Computed values

We ran HISS on tetragonal Hf2WIn in No. 123 and found that its calculated band gap is 0.0 eV.

We ran revPBE0 on defect chalcopyrite cadmium gallium telluride in No. 82 (same cell size and shape as MgGa2Te4) and found that its calculated band gap is 2.6 eV.

We ran r2SCAN+D3(BJ) on monoclinic Hf3Se4Te2 in No. 12 (-4.5% (100) biaxial strain, out-of-plane dimension fixed) and found that its calculated band gap is 0.0 eV.

When tetragonal TiV2 in No. 139 is calculated with PBEsol+DMFT, the calculated band gap is 0.0 eV.

When tetragonal germanium(IV) sulfide (GeS2) in No. 137 is calculated with DD-PBE0, the calculated band gap is 2.4 eV. Measurements on GeS2 (phase not stated) find a band gap of 3.4 eV.

When orthorhombic Sc5AlN6 in No. 47 is calculated with PBEsol (remark: doubtful: the gap is so narrow that the bands may be crossed or inverted), the calculated band gap is 0.1 eV.

When Rh2CuIn3 in Cmmm is calculated with r2SCAN+rVV10, the calculated band gap is 0.0 eV.

When rhombohedral CaAgSeCl in No. 166 (biaxial ε_∥ = +1.5%, (0001) plane) is calculated with revPBE0, the calculated band gap is 3.4 eV.

We ran TASK on trigonal TiSnS4 in No. 164 (+2.25% (0001) biaxial strain, out-of-plane dimension fixed) and found that its calculated band gap is 0.9 eV.

When tetragonal ScTaAg in No. 129 is calculated with r2SCAN, the calculated band gap is 0.0 eV.

We ran evGW0@r2SCAN on tetragonal Cs2HfCl4Br2 in No. 139 and found that its calculated band gap is 6.8 eV.

We ran HSE06 on orthorhombic Cs2CuCl in No. 63 (same cell size and shape as Cs2AgCl) and found that its calculated band gap is 0.0 eV.